First-principles data

Compound  Space group  System  Functional  Remark  Result
Hf2Zr3Ti3Si8  Pmm2  -  LDA  -  average DOS within approximately ±0.4 eV of the Fermi level 0.537 states/eV per atom
LaOs4Sb12  Im-3  at 2 GPa  LDA  doubtful  average DOS within approximately ±0.4 eV of the Fermi level 0.317 states/eV per atom
IrNi7Si8  Cm, No. 8  at 4 gigapascals  r²SCAN  -  average DOS within approximately ±0.4 eV of the Fermi level 0.241 states/eV per atom
Cr5NiTe6  P-3m1, No. 164  -  LDA  -  average DOS within approximately ±0.4 eV of the Fermi level 0.797 states/eV per atom; spin polarisation near the Fermi level 4.70 %; largest local spin magnetic moment μ_spin 2.734 μB
GaAl5N4As2  P3m1, No. 156  -  GGA-PBE  -  average DOS within approximately ±0.4 eV of the Fermi level 0.123 states/eV per atom
Hf3Nb5C2N6  Amm2  +1% biaxial strain in the (001) plane  optB88-vdW  -  average DOS within approximately ±0.4 eV of the Fermi level 0.343 states/eV per atom
Zr3TiN2  Pm, No. 6  biaxially strained by +2.4% in the (010) plane  r²SCAN  -  average DOS within approximately ±0.4 eV of the Fermi level 0.482 states/eV per atom
defect pyrochlore CsW2O6  -  biaxially strained by +3% in the (001) plane  GGA-PBE  doubtful: the average over energy may be far from the value at the Fermi level itself, and can even change the other way  average DOS within approximately ±0.4 eV of the Fermi level 0.502 states/eV per atom